DFT results

Within transition-state theory on HSE06-D3(BJ)//r2SCAN+rVV10, the reaction Ru(tmm)(CO)3 → Ru(tmm)(CO)2* + CO (Ru(tmm)(CO)3 = tricarbonyl(trimethylenemethane)ruthenium) at a full inhibitor layer of butylphosphonic acid (bound by BuPO3H2 + OH* → PC4H10O3* + H2O; 3.4 per nm²) on amorphous MoO3, OH coverage 4.1 nm⁻² (native MoOx model) (supercell area 1.46 nm², p_gas = 10 Pa) (remark: not checked against measurements; a structure isn't fully relaxed; from a constrained structure, not a true saddle; one patch of a glass that a learned potential made; with estimated vibrations) is found to have a lg(r_net / s⁻¹) per site, competing pathways excluded, T = 150 °C of -24.1, a lg(r_net / s⁻¹) per site, competing pathways excluded, T = 250 °C of -19.4 and a lg(r_net / s⁻¹) per site, competing pathways excluded, T = 350 °C of -16.2.

The reaction Ru(dmbd)(CO)3 → Ru(dmbd)(CO)2* + CO (Ru(dmbd)(CO)3 = tricarbonyl(2,3-dimethylbutadiene)ruthenium) on Cl- and NH-capped β-Si3N4(0001) (6.0 and 6.0 sites/nm², respectively) (supercell area 1.50 nm², p_gas = 10 Pa) was studied in transition-state theory on optB88-vdW//r2SCAN+rVV10 (remark: r2SCAN+rVV10 missed its lab check on sticking probabilities), where its lg(r_net / s⁻¹) per site, competing pathways excluded, T = 150 °C equals -12.3, its lg(r_net / s⁻¹) per site, competing pathways excluded, T = 250 °C equals -10.0, its lg(r_net / s⁻¹) per site, competing pathways excluded, T = 350 °C equals -8.4 and its lg(r_net / s⁻¹) per site, competing pathways excluded, T = 450 °C equals -7.3.

The reaction Hf(NMe2)4 → C8H23HfN4* + H* (by C-H scission; Hf(NMe2)4 = tetrakis(dimethylamido)hafnium) on Ru(0001) surface with a full monolayer of hydrogen adsorbed at fcc sites (supercell area 1.01 nm², p_gas = 10 Pa) was studied in transition-state theory on r2SCAN+rVV10 (remark: this method missed its lab check on sticking probabilities; another reaction may be faster; assumes that the H is carried off; from a constrained structure, not a true saddle; with estimated vibrations), where its lg(r_net / s⁻¹) per site, competing pathways excluded, T = 150 °C equals -2.6, its lg(r_net / s⁻¹) per site, competing pathways excluded, T = 250 °C equals -2.6, its lg(r_net / s⁻¹) per site, competing pathways excluded, T = 350 °C equals -2.6 and its lg(r_net / s⁻¹) per site, competing pathways excluded, T = 450 °C equals -2.6.

The reaction HfCl4 → HfCl3* + Cl* at a full inhibitor layer of thiophene (bound by thiophene → C4H3S* + ½ H2; 4.7 per nm²), less one molecule per cell, on bare (111) face of copper (supercell area 1.48 nm², p_gas = 10 Pa) was studied in transition-state theory on optB88-vdW//r2SCAN+rVV10 (remark: not checked against measurements; an unconfirmed saddle; the inhibitors move aside, over an unknown barrier; the product can fall back, so it assumes a further step that takes 1 s; with estimated vibrations), where its lg(r_net / s⁻¹) per site, competing pathways excluded, T = 150 °C equals -8.8, its lg(r_net / s⁻¹) per site, competing pathways excluded, T = 250 °C equals -9.5 and its lg(r_net / s⁻¹) per site, competing pathways excluded, T = 350 °C equals -9.9.

The reaction O-H* + RuCpEt(CO)2 → O-RuEt(CO)2* + CpH (RuCpEt(CO)2 = dicarbonyl(cyclopentadienyl)(ethyl)ruthenium) at a full inhibitor layer of bis(dimethylamino)dimethylsilane (bound by SiMe2(NMe2)2 + H* → SiC4H12N* + C2H7N; 2.1 per nm²), less one molecule per cell, on a-SiO2 with a surface OH coverage of 4.1 per nm² (supercell area 1.45 nm², p_gas = 10 Pa) was studied in transition-state theory on r2SCAN+rVV10 (remark: not checked against measurements; one patch of a glass that a learned potential made; the reference layer relaxed to a lower form; the slab has a lower form; with estimated vibrations), where its lg(r_net / s⁻¹) per site, competing pathways excluded, T = 150 °C equals -17.6, its lg(r_net / s⁻¹) per site, competing pathways excluded, T = 250 °C equals -14.6 and its lg(r_net / s⁻¹) per site, competing pathways excluded, T = 350 °C equals -12.6.

Within transition-state theory on HSE06-D3(BJ)//r2SCAN+rVV10, the reaction O-H* + Ru(tmm)(CO)3 → O-Ru(CO)3(tmm·H)* (Ru(tmm)(CO)3 = tricarbonyl(trimethylenemethane)ruthenium) at a full inhibitor layer of 3-hexyne (bound by hexyne + H* → C6H11*; 2.8 per nm²) on w-CoO(0001) with a bridging OH density of 5.7 × 10¹⁴ cm⁻² (Co native oxide model) (supercell area 1.40 nm², p_gas = 10 Pa) (remark: not checked against measurements; from a constrained structure, not a true saddle; the final products' energy is unknown; with estimated vibrations) is found to have a lg(r_net / s⁻¹) per site, competing pathways excluded, T = 150 °C of -41.7, a lg(r_net / s⁻¹) per site, competing pathways excluded, T = 250 °C of -33.9 and a lg(r_net / s⁻¹) per site, competing pathways excluded, T = 350 °C of -28.5.

Within transition-state theory on r2SCAN+rVV10, the reaction [C4H7O2]* + MoO2Cl2 → Cl* + [C4H7O2]MoO2Cl* at a full inhibitor layer of butanoic acid (bound by nPrCOOH → C4H7O2* + ½ H2; 5.6 per nm²) on bare TiN(100) slab (supercell area 1.78 nm², p_gas = 10 Pa) (remark: not checked against measurements; from a constrained structure, not a true saddle; in the adsorbed product the ligand only bridges to the surface; the adsorbed precursor is ionized, so this holds only at about one per cell; the constraint may raise the top; the product can fall back, so it assumes a further step that takes 1 s; with estimated vibrations) is found to have a lg(r_net / s⁻¹) per site, competing pathways excluded, T = 250 °C of -18.7, a lg(r_net / s⁻¹) per site, competing pathways excluded, T = 400 °C of -17.9 and a lg(r_net / s⁻¹) per site, competing pathways excluded, T = 550 °C of -17.4.

Within transition-state theory on rev-vdW-DF2//r2SCAN+rVV10, the reaction O-H* + MoCp2H2 → O-MoH2(C5H5)* + CpH (MoCp2H2 = bis(cyclopentadienyl)dihydridomolybdenum) on a-Ta2O5 with a surface OH coverage of 4.7 per nm² (supercell area 1.27 nm², p_gas = 10 Pa) (remark: this method missed its lab check on sticking probabilities; one patch of a glass that a learned potential made; the slab has a lower form; with estimated vibrations) is found to have a lg(r_net / s⁻¹) per site, competing pathways excluded, T = 150 °C of -10.1, a lg(r_net / s⁻¹) per site, competing pathways excluded, T = 250 °C of -8.3, a lg(r_net / s⁻¹) per site, competing pathways excluded, T = 350 °C of -7.1 and a lg(r_net / s⁻¹) per site, competing pathways excluded, T = 450 °C of -6.2.